Calculated properties

At the r²SCAN+U level, AgCuRhTiO4 (space group Pm) (remark: the magnetic order is undecided) shows a net spin moment of 0.0 μ_B/atom.

At the DFT-r2SCAN level, Sn3Sc2Ba (space group P-1) (remark: the magnetic order is undecided) shows a net spin moment of 0.0 μ_B/atom.

At the r²SCAN+rVV10 level, Si3BP5 (space group C2/m) shows a net spin moment of 0.0 μ_B/atom.

According to r²SCAN+rVV10, SnZrS4 (space group P2/c) has a net spin moment of 0.0 μ_B/atom.

According to DFT-r2SCAN, In6Mo7N14 (space group P63/m) has a net spin moment of 0.0 μ_B/atom.

According to DFT-r2SCAN, Cu4BaO5 (space group C2/m) has a net spin moment of 0.0 μ_B/atom.

According to DFT-r2SCAN, GaPt3Ru3 (space group P-1) has a net spin moment of 0.0 μ_B/atom.

At the r²SCAN+U level, IrNi2O4 (space group Immm) shows a net spin moment of 0.0 μ_B/atom.

At the DFT-r2SCAN level, TcBaO3 (space group Pm-3m) shows a net spin moment of 0.0 μ_B/atom.

At the DFT-r2SCAN level, AlGdO2 (space group P-3) (remark: the magnetic order is undecided) shows a net spin moment of 0.6 μ_B/atom.

According to DFT-r2SCAN, orthorhombic SrF2 has a net spin moment of 0.0 μ_B/atom.

According to DFT-r2SCAN, Ta2O2N (space group C2221) has a net spin moment of 0.0 μ_B/atom.

At the DFT-r2SCAN level, Ti2S (space group P-62m) (remark: the magnetic order is undecided) shows a net spin moment of 0.1 μ_B/atom.

At the DFT-r2SCAN level, CaIrO3F (space group Pnn2) shows a net spin moment of 0.0 μ_B/atom.

According to r²SCAN+rVV10, Cu5SeS4 (space group P-3m1) has a net spin moment of 0.0 μ_B/atom.

According to r²SCAN+U, AgCrVO4 (space group Pmma) (remark: the magnetic order is undecided) has a net spin moment of 0.6 μ_B/atom.

According to DFT-r2SCAN, Ga2HfO3 (space group Cmcm) has a net spin moment of 0.0 μ_B/atom.

According to r²SCAN+U, TiSc2FeO5N (space group P-6m2) has a net spin moment of 0.0 μ_B/atom.

According to DFT-r2SCAN, PtMn2O6 (space group P42/mnm) has a net spin moment of 0.0 μ_B/atom.

At the DFT-r2SCAN level, AlWCa2 (space group Pmma) (remark: the magnetic order is undecided) shows a net spin moment of 0.0 μ_B/atom.

According to DFT-r2SCAN, BiAu3CaF2 (space group P-4m2) has a net spin moment of 0.0 μ_B/atom.

According to DFT-r2SCAN, TlVO3 (space group Pm-3m) has a net spin moment of 0.1 μ_B/atom.

According to DFT-r2SCAN, AuGeN (space group P21/m) has a net spin moment of 0.0 μ_B/atom.

At the DFT-r2SCAN level, WTaFeMnSr2Ba2O12 (space group Cc) shows a net spin moment of 0.0 μ_B/atom.

At the DFT-r2SCAN level, Cd2NiO2(OH)2 (space group R-3m) shows a net spin moment of 0.0 μ_B/atom.

At the PBE0 level, Ni2FeNbO6 (space group R3) shows a net spin moment of 0.5 μ_B/atom.

According to r²SCAN+U, Ca2VO4 (space group Cmce) (remark: the magnetic order is undecided) has a net spin moment of 0.0 μ_B/atom.

According to DFT-r2SCAN, Nb12MoSn3 (space group Pmmm) has a net spin moment of 0.0 μ_B/atom.

According to rev-vdW-DF2, Sn2Se3 (space group R-3m) has a net spin moment of 0.0 μ_B/atom.

According to DFT-r2SCAN, Nb3Ti2C (space group I4/mmm) has a net spin moment of 0.0 μ_B/atom.

At the r²SCAN+rVV10 level, YRhO3 (space group Pnma) shows a net spin moment of 0.0 μ_B/atom.

According to HSEsol, AlKGe (space group Pnma) has a net spin moment of 0.0 μ_B/atom.